Calculated properties

When Pd2Be (I4/mmm) is calculated with r2SCAN, the interband ε2 (3 eV) is 10 and the interband ε2 (5 eV) is 5.2.

When Ba5Al2S8 (Cmce) is calculated with r2SCAN+rVV10, the mean Bader basin volume (Ba) is 26.2 Å³, the mean Bader basin volume (Al) is 5.1 Å³ and the mean Bader basin volume (S) is 32.5 Å³.

We ran r2SCAN on Pd2Cu3Ga8 (Cmmm) and found that its interband ε2 (3 eV) is 13 and its interband ε2 (5 eV) is 5.9.

When V3Fe3Al2 (R3m) is calculated with r2SCAN, the mean Bader basin volume (V) is 10.8 Å³, the mean Bader basin volume (Fe) is 16.8 Å³ and the mean Bader basin volume (Al) is 6.8 Å³.

When MnBO3 (R-3) is calculated with r2SCAN+U, the elastic constant (C15) is -2.1 GPa.

We ran r2SCAN on Ca2IrCuN (P4/mmm) and found that its colour CIELAB (L*) is 77, its colour CIELAB (a*) is 2, its colour CIELAB (b*) is -3 and its colour CIELAB (C*) is 3.

When La5NiAg2 (Pbam) is calculated with r2SCAN, the formation energy is -0.19 eV per atom.

When BaBiAuSe3 (P21/m) is calculated with r2SCAN+rVV10, the energy above hull is 78 meV/atom, the cohesive energy is 3.73 eV/atom, the density is 7.60 g/cm³ and the formation energy with spin-orbit coupling is -0.890 eV/atom.

When CaTiF5 (C2/c) is calculated with HSE06, the computed least direct gap is 3.33 eV.

When RhCuGa6 (Cmmm) is calculated with r2SCAN, the states at the Fermi level is 0.39 per eV per atom.

When Sc2Mn2Zn15 (R-3m) is calculated with r2SCAN, the formation energy is -0.19 eV per atom.

We ran r2SCAN on V5Ru6Ir (Immm) and found that its states at the Fermi level is 0.75 per eV per atom.

When In2TeO6 (Pnnm) is calculated with r2SCAN, the electrons per atom (filled shells, In 5s) is 0.5, the band centre from the valence band top (filled shells, In 5s) is -4.82 eV, the electrons per atom (filled shells, In 5p) is 0.7, the band centre from the valence band top (filled shells, In 5p) is -3.07 eV, the electrons per atom (filled shells, Te 5s) is 0.7 and the band centre from the valence band top (filled shells, Te 5s) is -8.95 eV.

We ran r2SCAN+rVV10 shifted to the HSE06 gap on Rb2AgHCl6 (P21/c) and found that its refractive index at long wavelengths is 2.12, its electronic permittivity is 4.51, its refractive index at 589 nm is 3.48, its birefringence at long wavelengths is 0.341, its birefringence at 589 nm is 1.272 and its onset of direct absorption at 1 per μm is 1.99 eV.

We ran r2SCAN on Pd2Pt (P-3m1) and found that its computed band gap with spin-orbit coupling is 0.00 eV.

When La2MnN3 (Immm) is calculated with r2SCAN, the gap slope with pressure is -12.1 meV/GPa, the computed gap slope with log volume is 1.77 eV, the computed least direct gap slope with log volume is 1.93 eV, the log moment slope with log volume is 0.45 and the hydrostatic bulk modulus is 147 GPa.

When Ti6NiGa2 (P-62m) is calculated with r2SCAN, the states at the Fermi level is 0.55 per eV per atom.

We ran r2SCAN on Nb12PdGa3 (Pmmm) and found that its absorption of a small sphere in water (400 to 700 nm) is 11 μm²/μm³ and its absorption of a small sphere in water (700 to 1350 nm) is 3.7 μm²/μm³.

When BaCu2Ga (R-3m) is calculated with r2SCAN, the interband ε2 (0.5 eV) is 28, the interband ε2 (0.75 eV) is 23, the interband ε2 (1 eV) is 20, the interband ε2 (1.25 eV) is 13, the interband ε2 (1.5 eV) is 10 and the interband ε2 (2 eV) is 12.

When Ag3PdF7 (Cm) is calculated with r2SCAN, the mean electron effective mass is 2.80 electron masses.

We ran r2SCAN on TlGeIrO6 (P-31c) and found that its nearest neighbours (Ge–O) is 1.90 Å, its nearest neighbours (Ir–O) is 1.95 Å and its nearest neighbours (Tl–O) is 2.29 Å.

When Cs3TcF7 (P4/mbm) is calculated with r2SCAN, the volume is 20.7 Å³ per atom.

We ran r2SCAN+rVV10 on Cd4Te3Se (Pmm2) and found that its hole mass (along a) is 0.23 m_e, its hole mass (along c) is 0.73 m_e and its hole mass (along b) is 3.5 m_e.

We ran r2SCAN on In3Ga8Al3 (Immm) and found that its elastic constant (C11) is 80.1 GPa, its elastic constant (C12) is 48.5 GPa, its elastic constant (C13) is 44.9 GPa, its elastic constant (C22) is 75.1 GPa, its elastic constant (C23) is 48.8 GPa and its elastic constant (C33) is 73.1 GPa.